Q: What does GGA-PBEsol give for Ti substituting for Pt (Ti_Pt) (next to 2 Cu and 10 Pt) in Pt7Cu [Fm-3m] (on 1 of 28 sublattice sites)?
A: The density of electronic states g(E) within roughly 0.4 eV on either side of the Fermi level is 1.007 states/eV per atom.

Task: estimate the vdW-DF3-opt1 result for TiMoCu [P4/nmm].
Answer: density of electronic states g(E) within roughly 0.4 eV on either side of the Fermi level 0.597 states/eV per atom